Task: estimate the DFT-HSE06 result for an Os$_{Si}$ center in low quartz (O$_2$Si) (charge -1, spin 3/2, about C2 symmetry, nucleus: O with 1 Si at 1.60 Å and 1 Os at 1.94 Å, 1.94 Å from the atom with the most spin, mean of 2 alike) (remark: the sign means little, as η is near 1).
Answer: C$_Q$(¹⁷O) -3.90 MHz and electric field gradient asymmetry parameter 0.98

Q: What does DFT-r2SCAN give for intermetallic TaAl$_3$ (space group I4/mmm) (D0₂₂ structure, equibiaxial tension in (100), normal direction relaxed)?
A: The mean in-plane true stress σ$_∥$ (biaxial ε = 0.8%) is 2.31 GPa, the mean in-plane true stress σ$_∥$ (biaxial ε = 2%) is 5.44 GPa, the mean in-plane true stress σ$_∥$ (biaxial ε = 4%) is 9.90 GPa, the mean in-plane true stress σ$_∥$ (biaxial ε = 6%) is 13.3 GPa and the mean in-plane true stress σ$_∥$ (biaxial ε = 8%) is 15.7 GPa.

Q: What does DD-r²SCAN + one-dimensional multiphonon theory with HSE06 coupling give for a Mg$_{Hf}$ center in o-HfO$_2$ (space group Pca2$_1$) (total magnetic moment 1 μB for q = +1 and 0 μB for q = 0, metastable configuration at q = 0) (remark: the same atoms are lower as another defect; the carrier changes its orbital on the way; from an extrapolated curve; near or past the s-wave limit, so it only shows fast capture; such values missed their lab check badly, and real capture can be far faster)?
A: The direct multiphonon-emission cross section for valence-band hole capture at 300 K, q = 0 is 5.5e-14 cm².

Task: estimate the ωB97X-D3(BJ) result for the bimolecular gas-phase exchange ScH$_2$Br + SiH$_4$ → ScH$_3$ + SiH$_3$Br.
Answer: length of the first reactant's scandium–bromine bond undergoing reaction 2.44 Å, MBO of the reacting Sc–Br bond in reactant 1 1.01, Hirshfeld charge of Sc in the first reactant 0.69 e, internuclear distance of the reacting Si–H bond in the second reactant 1.48 Å, Mayer bond order of the second reactant's reacting silicon–hydrogen bond 0.96 and Hirshfeld partial charge on the Si atom of the second reactant 0.29 e

Task: estimate the transition-state theory on PBEsol with r²SCAN+rVV10's prefactor result for Mn/W(110) (single adatom, 3% biaxial compression) (remark: not checked against measurements).
Answer: single-path hopping rate in the most favourable direction at 25 °C 260000 s⁻¹, single-path hopping rate in the most favourable direction at 100 °C 6.6e+06 s⁻¹, single-path hopping rate in the most favourable direction at 250 °C 2.6e+08 s⁻¹ and single-path hopping rate in the most favourable direction at 400 °C 2e+09 s⁻¹

Task: estimate the DFT-r2SCAN result for an O atom (neighbours Ga at 1.83 Å (which has 3 O), Ga at 1.90 Å (4 O), In at 2.15 Å (5 O); 3.0 Å from the defect) at an O vacancy holding one H (charge +1; as H on metal; the missing O was bonded to 3 Ga; nearest metals Ga at 1.9 Å, Ga at 2.2 Å, Ga at 2.5 Å, Ga at 3.4 Å and Ga at 3.4 Å) in a-InGaO (In:Ga = 1:5) (remark: such values missed their lab check; a learned potential made the glass; includes a lasting rearrangement of the glass).
Answer: ¹⁷O NMR quadrupolar coupling parameter C_Q 4.37 MHz and quadrupolar asymmetry parameter η$_Q$ 0.68

Q: What does DFT-HSE06 give for the F$_{i}$-Mo$_{In}$ complex in c-In$_2$O$_3$ (charge +1, spin 1/2, on the In site with 6 O at a mean 2.19 Å, about C1 symmetry, nucleus: In with 6 O at 2.16 to 2.25 Å, 3.42 Å from the atom with the most spin) (remark: the isotropic part lacks core polarization)?
A: The A(¹¹⁵In) principal value (smallest in magnitude) is 141 MHz, the principal ¹¹⁵In hyperfine coupling constant of intermediate magnitude is 141 MHz and the principal ¹¹⁵In hyperfine coupling constant of largest magnitude is 148 MHz.

Task: estimate the HSE06 on r²SCAN geometries result for a Ga atom (bonded to 4 O; 3.94 Å from the defect) at an O vacancy (charge 0; the missing O was bonded to 2 Ga and 1 Zn; nearest metals Ga at 1.6 Å, Zn at 1.7 Å, Ga at 2.8 Å, Zn at 3.0 Å and Ga at 3.2 Å) in amorphous Ga-Zn oxide (Ga:Zn = 1:1) (remark: such values missed their lab check; a learned potential made the glass).
Answer: quadrupole interaction constant C_Q of the ⁷¹Ga nucleus 4.4 MHz

Q: What does DFT-r2SCAN give for an O dangling bond (backed by one Si) with F in place of the O near the interface of SiO2 on Si0.5Ge0.5(001) strained to Si (5.5 Å deep in a-SiO$_2$, measured from interface 1) (remark: one site in one model; not checked against measurements)?
A: The ΔE of passivation with F$_2$ and O$_2$ molecular references at E$_F$ = E$_{midgap}$(Si$_{0.5}$Ge$_{0.5}$), negative = exothermic is -2.64 eV.

Q: What does LAK on r²SCAN geometries give for bulk ZnTe (F-43m) in which 1.56% of the zinc sites are occupied by gallium (impurity density 2.8×10²⁰ cm⁻³) (neutral dopants in a periodic supercell, lattice constants fixed at the undoped r2SCAN+rVV10 values, without SOC) (remark: not checked against measurements)?
A: The doped-to-undoped conduction band velocity ratio at the filling level for one electron per dopant, corrected for supercell band folding is 0.98, the Bloch character of the unfolded conduction band at the filling level for one electron per dopant atom is 91 %, the contribution of gallium orbitals to the conduction band at the hypothetical Fermi surface for one electron per dopant is 0.4 % and the wavefunction weight of the undoped conduction band on the replaced atom, at the nominal Fermi level for one electron per impurity atom is 0.8 %.

Task: estimate the harmonic transition-state theory on r²SCAN+rVV10//rev-vdW-DF2 result for the reaction MoO2(acac)2* → MoO(acac)2* + O* on Mo(110) precovered with 1.1 acac per nm² (1.75 nm² cell, acac: acetylacetonate) (remark: the same calculation in rev-vdW-DF2 missed its lab check on clean surfaces' barriers; the saddle has no imaginary mode on a rigid slab; the search may have missed a lower arrangement of the layer; may be too fast, as any rise to the separated fragments isn't counted).
Answer: log10 of the unblocked reaction probability per gas-surface encounter at 300 °C (no blocking by the layer) 0.0

Q: What does ωB97M-V/SMD//B3LYP-D4 give for Si(OH)F$_2$-NHSiH$_3$ + HO$_2$⁻ (O-O intact) in aqueous solution, Si-N bond cleavage (silicon nitride cluster model) (3 extra explicit H2O, [etchant] = 1 M, associative pathway) (remark: this method missed its lab check)?
A: The electronic energy change on forming the reactant complex from the isolated reactants is -92.2 kJ/mol, the ΔE‡_el (separated reactants → TS1, Si-O bond formation) is -46.8 kJ/mol, the electronic energy of formation of the first intermediate (adduct) from the isolated reactants is -113.4 kJ/mol, the electronic energy change from the isolated reactants to transition state 2 (hydrogen transfer) is -59.8 kJ/mol, the electronic energy change on forming the second intermediate (an adduct) from the isolated reactants is -67.5 kJ/mol and the ΔE(TS3, H transfer) relative to isolated reactants is -44.4 kJ/mol.